DFT results

TiPdNiAl in F-43m, No. 216 was studied in EAM (force field), where its elastic constant C11 equals 73.22 GPa, its elastic constant C12 equals 92.48 GPa and its elastic constant C44 equals 52.91 GPa.
Within rev-vdW-DF2, substitutional Ti on the Sb site (TiSb) in BiSbSe2Te in R3m, No. 160 (25% Ti substitution) (remark: doubtful: the moment doesn't fit the electron count, so bands are partly filled on this k-mesh) is found to have a net spin moment of the cell of 0.871 μB and a largest spin moment on one atom of 0.509 μB.
Within r2SCAN, Sc2GeTe4 in I-4m2, No. 119 (remark: doubtful) is found to have a hole mass (harmonic mean over directions) of 0.423 m_e.
Lu4Te3SO3 in C2, No. 5 was studied in HSE06 (remark: doubtful: the k-mesh, or the interpolation on it, may be too coarse), where its median energy of the optical transitions equals 3.280 eV.
Within r2SCAN, a neutral In-on-Sn antisite defect (InSn) in Ni8InSn2 in Immm, No. 71 (33-atom supercell) is found to have a density of states within about 0.4 eV of the Fermi level of 0.912 states/eV per atom.
Within PET-OMat-S (machine-learned potential), La2NiAl4Ge2 in I4/mmm, No. 139 is found to have a shear modulus (Hill average) of 50.93 GPa, a Young's modulus (Hill average) of 123.5 GPa, an elastic constant C11 of 134.1 GPa, an elastic constant C12 of 43.78 GPa, an elastic constant C13 of 32.18 GPa and an elastic constant C33 of 158.7 GPa.
Within HSE06, Fr2Se (110) in Fm-3m, No. 225 (14.9 Å thick layer) is found to have a mean distance to the nearest neighbour of 3.656 Å, a distance between the film's outermost nuclei of 12.23 Å and a shortest distance between two atoms of 3.594 Å.
A neutral Sb monovacancy (VSb) (next to 3 Al and 1 Ga) in Ga5Al2As5Sb2 in Cm, No. 8 (42-atom supercell) was studied in r2SCAN+D3(BJ) (remark: doubtful: the moment doesn't fit the electron count, so bands are partly filled on this k-mesh), where its calculated gap between filled and empty levels equals 0.000 eV.
ordered Sn0.5Ge0.25Si0.25 in Pm, No. 6 was studied in PET-OMAD-S (machine-learned potential), where its shear modulus (Hill average) equals 24.56 GPa, its Young's modulus (Hill average) equals 63.88 GPa, its Poisson's ratio (Hill average) equals 0.300, its Vickers hardness (empirical estimate) equals 3.709 GPa, its longitudinal speed of sound in a polycrystal equals 4.105 km/s and its transverse speed of sound in a polycrystal equals 2.193 km/s.
A neutral Ag monovacancy (VAg) (next to 5 Ag, 2 Al and 5 Cu) in Ag5Cu6Al in Cm, No. 8 (36-atom supercell, referenced to the pure elements) was studied in HSE06 (remark: doubtful: it includes the strain energy of another functional's geometry), where its defect formation energy equals 0.69 eV.
Bi6Sb4SeS in C2/m was studied in HSE06, where its density of states within about 0.4 eV of the Fermi level equals 0.417 states/eV per atom.
Within N12, a neutral As interstitial in Co3AsO8 in R-3m (48-atom cell) is found to have a density of states within about 0.4 eV of the Fermi level of 0.612 states/eV per atom, a spin polarisation near the Fermi level of -34.40 %, a net spin moment of the cell of 6.979 μB and a largest spin moment on one atom of 2.419 μB.
Within PBEsol, Ca2GaGeAs (010) in P2_1/m, No. 11 (4.1 Å thick layer) is found to have an ionization potential of 3.04 eV.
The (11-20) surface of BaMg2Au in R3m (7.2 Å film) was studied in HSE06, where its density of states within about 0.2 eV of the Fermi level equals 0.501 states/eV per atom.
Within PET-OMat-S (machine-learned potential), Sr3Pd7Al2 in R-3m, No. 166 (remark: without LO-TO splitting) is found to have a top optical phonon of 353 cm⁻¹.
Substitutional In on the Zn site (InZn) in Rh4ZnGe2 in P4/mmm, No. 123 (1 out of 4) was studied in r2SCAN+rVV10, where its density of states within about 0.4 eV of the Fermi level equals 0.316 states/eV per atom.